DFT results

PET-OMat-S (machine-learned potential) gives AlScLa2O6 (space group #123) (P = 10 GPa) an average volume per atom of 11.6 Å3/atom.
AM05 gives L12 NiFe3 (space group #221) (P = 3 GPa) (remark: doubtful) an average volume per atom of 10.3 Å3/atom.
r2SCAN meta-GGA gives Hf2Zr2NbC3N2 (space group Imm2) (-1.5% biaxial strain in the (100) plane) a density of states within about 0.2 eV of the Fermi energy of 0.246 states/eV per atom, a strain energy per atom of 10.28 meV atom⁻¹ and an average in-plane stress (tensile positive) of -9.223 GPa.
DFT (PBEsol) gives GaInScN3 (space group #44) an average volume per atom of 13.6 Å3/atom.
DFT (PBE) predicts that CdPbH4 (space group #123) (P = 6 GPa) has an average volume per atom of 11.6 Å3/atom.
r2SCAN meta-GGA gives RuTaBa2O6 (space group #123) (uniaxial [100] strain of -3%) a density of states within about 0.2 eV of the Fermi energy of 0.181 states/eV per atom, a spin polarization near the Fermi level of -73.18 %, a maximum site-projected spin moment of 0.810 μ_B, a strain energy per atom of 11.51 meV atom⁻¹ and a stress along the uniaxial loading direction (positive for tension) of -8.992 GPa.
PBE0@PBE predicts that NbTaO5 (space group #6) has a calculated energy band gap of 4.31 eV.
RPBE+D3 predicts that AlGa2BP4 (space group #6) (-4.5% biaxial strain parallel to (001)) has a strain energy per atom of 51.87 meV atom⁻¹ and an average in-plane stress (tensile positive) of -10.54 GPa.
DFT (PBEsol) gives Ru2NbTi (space group #123) a theoretical density of 9.645 g/cm3, a nearest-neighbor distance averaged over all atoms of 2.652 Å, a unit-cell parameter a of 3.058 Å, a unit-cell edge length c of 6.314 Å and an average distance from the Nb site to its 14 nearest neighbors of 2.885 Å.
SevenNet-0 (machine-learned potential) predicts that CuRh2Mo2 (space group #107) has an incompressibility of 214 GPa.
DFT (PBE) predicts that Al7PAs6 (space group #160) (uniaxial [0001] strain of -1.2%) has an average volume per atom of 22.9 Å3/atom.
AM05 gives TiPbSr2O6 (space group #123) a lowest optical phonon frequency at Γ (imaginary shown as negative) of -260.1 cm^-1.
DFT-LDA predicts that SiPb (space group #119) (constrained to the SiSn lattice) has a density of states within about 0.2 eV of the Fermi energy of 0.406 states/eV per atom and a mean magnitude of the group velocity on the Fermi surface of 12.90 10⁵ m/s.
MACE-MPA-0 (machine-learned potential) predicts that AlGa2Sc3N6 (space group #156) (-1.5% biaxial strain parallel to (0001)) has a strain energy per atom of 4.120 meV atom⁻¹ and an average in-plane stress (tensile positive) of -3.517 GPa.
r2SCAN meta-GGA gives Ga2S2Te (space group I41md) an average volume per atom of 26.0 Å3/atom.
r2SCAN meta-GGA predicts that CaZn3O4 (space group I-42m) (-0.5% uniaxial strain along [100]) has an average volume per atom of 13.0 Å3/atom.
DFT (PBEsol) predicts that rock-salt BiHo (shear strain of +4.5% between the [110] and [001] directions) has a nearest-neighbor distance averaged over all atoms of 3.140 Å, a min. Bi–1NN distance of 3.140 Å and a longest center-to-vertex distance in the Bi coordination polyhedron of 3.141 Å.
DFT (PBE) predicts that GeSiO4 (space group #5) (ε = -4.5% along [001], all other strain components zero) has a calculated Eg (direct) of 4.320 eV.
DFT-LDA predicts that vacancy-ordered double perovskite Cs2TeCl6 (+2% biaxial strain in (001), no Poisson relaxation) (remark: doubtful) has a hole effective mass mh* harmonically averaged over directions of 2.807 m_0.
DFT (PBEsol) predicts that SnSiO4 (space group P2) (remark: doubtful) has a hole effective mass mh* harmonically averaged over directions of 5.091 m_0.
PET-OMAD-S (machine-learned potential) gives Zr3NbO8 (space group #115) (-3% biaxial strain in (001), no Poisson relaxation) a strain energy per atom of 39.23 meV atom⁻¹ and an average in-plane stress (tensile positive) of -19.90 GPa.
DFT (PBE) predicts that GaCuPt (space group #216) has an average volume per atom of 16.2 Å3/atom.
DFT (PBEsol) gives YSc2N3 (space group #139) (+1.6% biaxial strain in (001), no Poisson relaxation) a nearest-neighbor distance averaged over all atoms of 2.224 Å, a min. Y–1NN distance of 2.352 Å and a longest center-to-vertex distance in the Y coordination polyhedron of 2.379 Å.
DFT (PBEsol) gives In2GeSiO7 (space group #8) a min. O–1NN distance of 1.611 Å and a longest center-to-vertex distance in the O coordination polyhedron of 1.762 Å.
DFT (PBEsol) predicts that NbVO4 (space group #65) (+2% biaxial strain parallel to (001)) has a net magnetic moment μ of 0.29 μB/atom.
DFT (PBEsol) gives Ni4GeSi3 (space group #11) (constrained to the Pt4GeSi3 lattice) a density of states within about 0.4 eV of the Fermi energy of 0.398 states/eV per atom.
r2SCAN meta-GGA gives Pd3PtSi4 (space group #99) a density of states within about 0.2 eV of the Fermi energy of 0.219 states/eV per atom.
PBEsol+D3(BJ) predicts that Au10SrBa (space group #191) (uniaxial [0001] strain of +1.6%) (remark: doubtful: it includes the strain energy of another functional's geometry) has a strain energy per atom of 4.517 meV atom⁻¹.
DFT (PBEsol) gives YSc3N (space group #221) an average volume per atom of 19.2 Å3/atom.
DFT-LDA gives VNb4Se8 (space group #194) a net magnetic moment μ of 0.13 μB/atom.
DFT (PBEsol) gives Ag2BiSb (space group P-6m2) an average volume per atom of 23.9 Å3/atom.
MACE-MPA-0 (machine-learned potential) predicts that FeHfNO (space group #160) (remark: without LO-TO splitting) has a maximum zone-center phonon frequency (no LO-TO splitting) of 511 cm^-1.